First-principles data

According to r²SCAN, a self-localized hole in rhombohedral Sr2O(CN2) in R-3m has a trapping energy of 0.50 eV, a level above valence band of 1.28 eV, a distortion energy of 0.78 eV and a hopping barrier of 0.13 eV.